| compound | space group | system | functional | remark | result |
|---|---|---|---|---|---|
| Ag4 Zr3(001) surface | #139 | - | r2SCAN | - | specific surface energy 1.4 J m-2 |
| orthorhombic CdP2(100) surface | - | - | r2SCAN | - | ionisation energy 4.8 eV |
| In1 S3 Si1 | #162 | - | r2SCAN | - | computed band gap 1.8 eV |
| zeta-Ta4C3 | R-3m | - | Ziman's formula (on r2SCAN's electron-phonon coupling, with PBEsol's spin-orbit correction) | - | temperature coefficient of the phonon-limited resistivity at room temperature (r2SCAN, with any spin-orbit correction) 0.418 % per K |
| Al2Si2O7 | C2/c | temperature: 300, mass of: Al, mass: 300.0 | Boltzmann equation in r2SCAN, with Al's mass set to 300 | - | Tr(κph)/3 at room temperature from the phonon Boltzmann equation at the r2SCAN level, with one atomic species assigned a different mass 16.66 W m⁻¹ K⁻¹; r2SCAN Boltzmann-transport lattice thermal conductivity κl along the best-conducting direction at room temperature after mass substitution on one element 18.17 W m⁻¹ K⁻¹; κ_lat along the lowest-conductivity axis (T = 300 K, BTE, r²SCAN, mass of one atomic species changed) 15.14 W m⁻¹ K⁻¹; κL,max/κL,min at room temperature (r²SCAN, BTE, mass of one element modified) 1.20; mean phonon thermal conductivity of the isotopically pure crystal at room temperature from the Boltzmann transport equation in r2SCAN, with the mass of one element altered 16.68 W m⁻¹ K⁻¹; r²SCAN BTE mode-averaged phonon linewidth normalized by frequency at room temperature with mass substitution on one element 0.88 % |
| iridarsenite (IrAs2) | P21/c | temperature: 300, mass of: Ir, mass: 74.9 | Boltzmann equation in the hybrid HSE06, with Ir's mass set to 74.9 | - | coherence fraction κC/κL at room temperature (HSE06 phonon BTE, one element's mass changed) 0.21 %; four-phonon scattering fraction for heat-carrying phonons at room temperature (BTE, HSE06, one element's mass changed) 3.3 %; 50% heat accumulation mean free path Λ50 at room temperature from the Boltzmann transport equation (HSE06, mass substitution on one element) 128.4 nm; κ_lat(300 K) along the a axis from the BTE with HSE06 force constants and mass substitution on one element 44.84 W m⁻¹ K⁻¹; HSE06 phonon thermal conductivity in the b direction at room temperature from Boltzmann transport theory with one element's mass artificially altered 51.24 W m⁻¹ K⁻¹; c-axis κL at room temperature (HSE06, phonon BTE, one element's mass modified) 49.32 W m⁻¹ K⁻¹ |
| Al3 Y5 | #193 | - | r2SCAN | - | theoretical density 3.94 g/cm³; ΔE vs. competing phases 44 meV atom⁻¹; cohesive energy per atom 4.25 eV atom⁻¹; DOS at the Fermi level 1.20 per eV per atom |
| hexagonal LiZnSb | - | - | HSE06 | - | computed direct gap Eg^dir 1.06 eV |
| N1 Ti1 V2 | #129 | - | r2SCAN | - | theoretical density 5.79 g/cm³; ΔE vs. competing phases 4 meV atom⁻¹; cohesive energy per atom 5.70 eV atom⁻¹; DOS at the Fermi level 0.61 per eV per atom |
| Ga1 O6 Sm3 | #36 | - | r2SCAN | - | max. k_t² 0.2 %; largest d33 over all crystal orientations 2.6 pC/N; largest e33 over all crystal orientations 0.25 C/m2; largest thin-film transverse piezoelectric coefficient e31,f 0.38 C/m2; piezoelectric voltage coefficient g33 along the direction of its maximum 20.8 mV m/N; highest thin-film figure of merit for energy harvesting (e31,f²/ε) 1.2 GPa |
| Ca1 N1 Ni1 | #131 | - | PBEsol | - | logarithmic average phonon frequency ω_log 31.4 meV; product λ⟨ω²⟩ of EPC constant and mean square phonon frequency 151 meV² |
| Ti3AlN | Pm-3m | - | r2SCAN | - | net spin moment 0.0 Bohr magnetons per atom |
| H2 Li3 O16 P4 V2 | #1 | - | r2SCAN+U | the magnetic order is undecided | net spin moment 0.1 Bohr magnetons per atom |
| Be1 O4 Y2 | #62 | - | DD-r2SCANH with spin-orbit coupling | - | DD-r²SCANH Eg(min. direct) − Eg(fundamental) 0.00 eV |
| Mn3 Ta1 | #156 | - | r2SCAN | - | theoretical density 10.23 g/cm³; ΔE vs. competing phases 22 meV atom⁻¹; cohesive energy per atom 4.45 eV atom⁻¹; DOS at the Fermi level 0.62 per eV per atom |
| Al1 Ge1 Se1 | #166 | - | r2SCAN | - | r2SCAN high-frequency relative permittivity 7.56 |
| Bi1 In2 P1 | #122 | - | r2SCAN+rVV10 | - | atomic volume 31 Å³/atom |
| Cd2 Se3 Zn1(100) surface | #44 | - | r2SCAN+rVV10 | - | specific surface energy 0.5 J m-2 |
| MgAs2 | I4122 | - | r2SCAN+rVV10 | - | E_form -0.4 eV atom⁻¹ |
| ZrVCl6 | P-31c | - | r2SCAN+U+rVV10 | the magnetic order is undecided | net spin moment 0.0 Bohr magnetons per atom |
| ScHfSn | P63/mmc | - | PBEsol with the coupling to phonons | - | γ 15.96 mJ/(mol K²) |
| Mn5Ga2Si | I4/mmm | - | r2SCAN | - | E_form -0.2 eV atom⁻¹ |
| GdCuW2O8 | P-1 | - | r2SCAN+U | the magnetic order is undecided | net spin moment 0.6 Bohr magnetons per atom |
| In2BiAs | I-42d | - | r2SCAN+rVV10, harmonic | - | lowest Γ-point optical phonon frequency (r2SCAN, negative if imaginary) 31 cm^-1; highest Γ-point phonon frequency without LO-TO splitting (r2SCAN) 212 cm^-1; minimum r2SCAN phonon frequency at cell-doubling zone-boundary points (negative if imaginary) 28 cm^-1; largest imaginary phonon frequency (r2SCAN, given as negative, 0 if none) 0 cm^-1; highest r2SCAN phonon frequency 214 cm^-1; mean phonon wavenumber at the r²SCAN level 119 cm^-1 |